Cd(ClO₄)₂ in P3̄m1, #164 by HSE06 -> calculated energy gap 5.35 eV
LuMgHf₂N₄ in Imma, #74 by r²SCAN -> formation enthalpy -1.84 eV per atom
Zr5Si3O in P63/mcm by r²SCAN -> volumetric mass density 6.11 g/cm3, ΔE vs. competing phases 7 meV/atom, DOS at EF 0.45 per eV per atom
CsK₃O in P3̄m1, #164 by r²SCAN -> formation enthalpy -0.65 eV per atom